Computed values

monoclinic SrBi3Ru4O14 (C2); HSE06; calculated bandgap: 0.00 eV
Ca3RuC4 (C2/m); HSE06; calculated bandgap: 0.00 eV
orthorhombic NiCrO4 (Cmcm); HSE06; calculated bandgap: 3.16 eV
orthorhombic Fe2Pd3Au3 (Pmmm); r2SCAN; calculated bandgap: 0.00 eV
monoclinic Ni2Pd5 (C2/c); HSE06; calculated bandgap: 0.00 eV
trigonal NiPt2O6 (P-31m); HSE06; calculated bandgap: 0.00 eV
tetragonal Ba2HfVO6 (I4/mmm); HSE06; calculated bandgap: 2.30 eV
triclinic Li5Fe3Sn2O10 (P-1); HSE06; calculated bandgap: 1.65 eV